harmonic transition-state theory on RPBE//rev-vdW-DF2 gives the reaction BH2OC(CH3)(CHC(CH3)(O))* → acac* + BH2* on Ir(211) (acac: acetylacetonate) (remark: the barrier may be far too high, as the path may not begin at the reactant's lowest pose; the saddle is mainly another motion than the bond's breaking; further bonds break past the saddle) a log10 of the backward rate constant in s⁻¹ (300 °C, per site at unit coverages) of 1.9 and a log10 of the reaction probability per collision from the gas (300 °C) of -3.7.
harmonic transition-state theory on rev-vdW-DF2 gives the dissociation Al(C2H5)2(acac)* → Al(C2H5)2* + acac* on the Al/Ir-terminated IrAl(110) surface (acac: acetylacetonate) (remark: this method missed its lab check on barriers; the barrier may be far too high, as the path may not begin at the reactant's lowest pose) a log10 of the backward rate constant in s⁻¹ (300 °C, per site at unit coverages) of 9.5 and a log10 of the reaction probability per collision from the gas (300 °C) of 0.0.
harmonic transition-state theory on RPBE//rev-vdW-DF2 predicts that the elementary step Al(CH3CH(CH2)CH3)3* + TiF4* → Al(CH3CH(CH2)CH3)3F* + TiF3* on γ-TiAl(110) with Al termination (remark: may include the slab's own magnetism; a lower path, on which other bonds change too, may exist; a much lower path may exist; further bonds break past the saddle) has a log10 of the backward rate constant in s⁻¹ (300 °C, per site at unit coverages) of -5.9.
harmonic transition-state theory on rev-vdW-DF2 gives the elementary step Co(NO)* + * → Co* + NO* on Co(0001) (remark: this method missed its lab check on barriers) a log10 of the backward rate constant in s⁻¹ (300 °C, per site at unit coverages) of 10.2.
harmonic transition-state theory on optB88-vdW//rev-vdW-DF2 predicts that HCl(ads) → Cl(ads) + H(ads) on Mo(110) with 8.9 Cl atoms per nm² preadsorbed (1.12 nm² cell) (remark: the same calculation in rev-vdW-DF2 missed its lab check on clean surfaces' barriers; the layer rearranges into a higher form than its reference, and a lower one may exist; the barrier may be too high, as the path starts above the reactants' lowest state) has a log10 of the backward rate constant in s⁻¹ (300 °C, per site at unit coverages) of 3.2.
harmonic transition-state theory on optB88-vdW//rev-vdW-DF2 gives dissociation of adsorbed (CH3)3CN into CH3C(CH2)(CH3)N* and H* on Si-terminated t-MoSi2(112) (tetragonal) (remark: the same calculation in rev-vdW-DF2 missed its lab check on barriers; the surface itself rearranges) a log10 of the backward rate constant in s⁻¹ (300 °C, per site at unit coverages) of -6.6.
harmonic transition-state theory on RPBE//rev-vdW-DF2 predicts that dissociation of adsorbed Si2H6 into 2 adsorbed SiH3 on the Si-terminated tetragonal WSi2(112) surface has a log10 of the backward rate constant in s⁻¹ (300 °C, per site at unit coverages) of -6.6 and a log10 of the reaction probability per collision from the gas (300 °C) of -11.4.
harmonic transition-state theory on r²SCAN+rVV10//rev-vdW-DF2 gives the reaction Si2H6* → 2 SiH3* on Si-terminated TaSi2(10-12) (remark: the same calculation in rev-vdW-DF2 missed its lab check on barriers; it probably has a faster way to split; no saddle, as the path falls straight to the products) a log10 of the backward rate constant in s⁻¹ (300 °C, per site at unit coverages) of 6.9 and a log10 of the reaction probability per collision from the gas (300 °C) of 0.0.
harmonic transition-state theory on RPBE//rev-vdW-DF2 predicts that the reaction CH3CH(CH3)CH3* → CH3CH(CH2)CH3* + H* on Al-terminated θ-CuAl2(001) has a log10 of the backward rate constant in s⁻¹ (300 °C, per site at unit coverages) of 2.6 and a log10 of the reaction probability per collision from the gas (300 °C) of -17.7.
harmonic transition-state theory on r²SCAN+rVV10//rev-vdW-DF2 predicts that the reaction O2* → 2 O* on N-terminated ε-TaN(10-11) (remark: the same calculation in rev-vdW-DF2 missed its lab check on barriers; probably too high; it probably has a faster way to split; no saddle, as the path falls straight to the products; a reactant or product has no intact minimum) has a log10 of the backward rate constant in s⁻¹ (300 °C, per site at unit coverages) of -28.0.
harmonic transition-state theory on RPBE//rev-vdW-DF2 gives the elementary step MoO2(NH3)Br2* → MoO2Br2* + NH3* on the Mo/N termination of β-Mo2N(001) (remark: the program warned about an electronic state; a lower minimum than the products' lies just after the saddle) a log10 of the backward rate constant in s⁻¹ (300 °C, per site at unit coverages) of 7.4.
harmonic transition-state theory on r²SCAN+rVV10//rev-vdW-DF2 predicts that the loss of one H atom from adsorbed BHOH to the Ru(0001) surface, leaving BOH* and H* (remark: the same calculation in rev-vdW-DF2 missed its lab check on barriers) has a log10 of the backward rate constant in s⁻¹ (300 °C, per site at unit coverages) of 10.9.
harmonic transition-state theory on r²SCAN+rVV10//rev-vdW-DF2 predicts that Al(CH3CH(CH2)CH3)2* + RhCl(PF3)2* → Al(CH3CH(CH2)CH3)2Cl* + Rh(PF3)2* on the Al/Rh-terminated RhAl(110) surface (remark: the same calculation in rev-vdW-DF2 missed its lab check on barriers; an adsorbate has partly split; no saddle, as the path falls straight to the products) has a log10 of the backward rate constant in s⁻¹ (300 °C, per site at unit coverages) of 3.9.
harmonic transition-state theory on rev-vdW-DF2 gives the reaction SiI2OC(CH3)(CHC(CH3)(O))* → acac* + SiI2* on Ni/Si-terminated NiSi(111) (acac: acetylacetonate) (remark: this method missed its lab check on barriers; the surface itself rearranges; a bond is so stretched that an adsorbate may be little more than its pieces) a log10 of the backward rate constant in s⁻¹ (300 °C, per site at unit coverages) of 3.6.
harmonic transition-state theory on RPBE//rev-vdW-DF2 predicts that the reaction Al(N(CH3)2)2(acac)* → Al(N(CH3)2)(acac)* + N(CH3)2* on Al/Co-terminated CoAl(110) (acac: acetylacetonate) (remark: the program warned about an electronic state) has a log10 of the backward rate constant in s⁻¹ (300 °C, per site at unit coverages) of -4.1 and a log10 of the reaction probability per collision from the gas (300 °C) of -19.4.
harmonic transition-state theory on rev-vdW-DF2 predicts that the ligand dissociation step Ni(cyclo[C(CHCH3)CHCHCHCH])(ad) → cyclo[C(CHCH3)CHCHCHCH](ad) + Ni(ad) on the Si-terminated (111) facet of NiSi2 (remark: this method missed its lab check on barriers) has a log10 of the backward rate constant in s⁻¹ (300 °C, per site at unit coverages) of 12.5.
harmonic transition-state theory on RPBE//rev-vdW-DF2 gives the loss of one Cl atom from adsorbed AlHCl2 to the Rh(111) surface, leaving AlHCl* and Cl* (remark: a bond is so stretched that an adsorbate may be little more than its pieces) a log10 of the backward rate constant in s⁻¹ (300 °C, per site at unit coverages) of 10.1.
harmonic transition-state theory on RPBE//rev-vdW-DF2 gives the reaction Ti(CH3)Cl3* → Ti(CH3)Cl2* + Cl* on Si-terminated C54-TiSi2(111) (remark: a pose that displaces a surface atom is lower) a log10 of the backward rate constant in s⁻¹ (300 °C, per site at unit coverages) of 9.5.
harmonic transition-state theory on optB88-vdW//rev-vdW-DF2 predicts that the reaction Ni(tmeda)(CH3)Cl* → Ni(tmeda)Cl* + CH3* on Al/Ni-terminated NiAl(110) (tmeda: tetramethylethylenediamine) (remark: the same calculation in rev-vdW-DF2 missed its lab check on barriers; the saddle has no imaginary mode on a rigid slab) has a log10 of the backward rate constant in s⁻¹ (300 °C, per site at unit coverages) of 7.3.
harmonic transition-state theory on r²SCAN+rVV10//rev-vdW-DF2 gives Si2H6* → SiH3SiH2* + H* on Co/Si-terminated CoSi2(110) (remark: the same calculation in rev-vdW-DF2 missed its lab check on barriers; a bond is so stretched that an adsorbate may be little more than its pieces; it probably has a faster way to split; no saddle was found on the path; a reactant or product has no intact minimum; further bonds break past the saddle) a log10 of the backward rate constant in s⁻¹ (300 °C, per site at unit coverages) of -4.6.
harmonic transition-state theory on r²SCAN+rVV10//rev-vdW-DF2 gives SiFI* ⟶ SiI* + F* at the Si-terminated (011) facet of IrSi (lattice constants b < a < c) (remark: the same calculation in rev-vdW-DF2 missed its lab check on barriers; an adsorbate has partly split) a log10 of the backward rate constant in s⁻¹ (300 °C, per site at unit coverages) of 8.4.
harmonic transition-state theory on RPBE//rev-vdW-DF2 predicts that the surface reaction NH2_ads + O_ads → NH_ads + OH_ads on Ru/Si-terminated CsCl-structure RuSi(110) has a log10 of the backward rate constant in s⁻¹ (300 °C, per site at unit coverages) of 5.7.
harmonic transition-state theory on optB88-vdW//rev-vdW-DF2 gives the reaction Co(iPr-amd)2* → Co(CH3CH(CH2)NC(CH3)NCH(CH3)CH3)(iPr-amd)* + H* on Co/Si-terminated CoSi(100) (iPr-amd: N,N'-diisopropylacetamidinate) (remark: the same calculation in rev-vdW-DF2 missed its lab check on barriers; the barrier may be too low, as DFT didn't follow the whole path) a log10 of the backward rate constant in s⁻¹ (300 °C, per site at unit coverages) of 6.8 and a log10 of the reaction probability per collision from the gas (300 °C) of 0.0.
harmonic transition-state theory on r²SCAN+rVV10//rev-vdW-DF2 predicts that the reaction PtF2* + H* → PtF* + HF* on Si-terminated PtSi(011) (axes b < a < c) (remark: the same calculation in rev-vdW-DF2 missed its lab check on barriers; only an estimate, as no saddle converged; further bonds break past the saddle) has a log10 of the backward rate constant in s⁻¹ (300 °C, per site at unit coverages) of 1.4.
harmonic transition-state theory on rev-vdW-DF2 gives the reaction CH2CHC(O)CHCHCHC* → CH2CHC(O)CHCCHC* + H* on Ni(111) (remark: this method missed its lab check on barriers) a log10 of the backward rate constant in s⁻¹ (300 °C, per site at unit coverages) of 7.9.
harmonic transition-state theory on rev-vdW-DF2 predicts that the Al(CH3)Cl* fragmentation step giving AlCl* + CH3* on an W(110) slab (remark: this method missed its lab check on barriers; the barrier may be far too high, as the path may not begin at the reactant's lowest pose) has a log10 of the backward rate constant in s⁻¹ (300 °C, per site at unit coverages) of 5.4.
harmonic transition-state theory on optB88-vdW//rev-vdW-DF2 predicts that the reaction Ti(NH3)F4* → TiF4* + NH3* on N/Ti-terminated TiN(100) (remark: the same calculation in rev-vdW-DF2 missed its lab check on barriers; a lower minimum than the products' lies just after the saddle) has a log10 of the backward rate constant in s⁻¹ (300 °C, per site at unit coverages) of 4.8.
harmonic transition-state theory on RPBE//rev-vdW-DF2 gives *SiBr3CH3 → *SiBr3 + *CH3 on the Si-terminated (10-12) facet of NbSi2 (remark: only an estimate, as no saddle converged; further bonds break past the saddle) a log10 of the backward rate constant in s⁻¹ (300 °C, per site at unit coverages) of -6.0 and a log10 of the reaction probability per collision from the gas (300 °C) of -23.5.
harmonic transition-state theory on r²SCAN+rVV10//rev-vdW-DF2 predicts that the elementary step Al(CH3CH(CH2)CH3)I2* → CH3CH(CH2)CH3* + AlI2* on Al3Ti(110) with Al termination (remark: the same calculation in rev-vdW-DF2 missed its lab check on barriers) has a log10 of the backward rate constant in s⁻¹ (300 °C, per site at unit coverages) of 10.9 and a log10 of the reaction probability per collision from the gas (300 °C) of 0.0.
harmonic transition-state theory on RPBE//rev-vdW-DF2 gives the reaction Sc(CH3CH(CH2)CH3)Cp2* → Sc(CH3C(CH2)CH3)Cp2* + H* on Al/Sc-terminated Al3Sc(111) a log10 of the backward rate constant in s⁻¹ (300 °C, per site at unit coverages) of 7.6.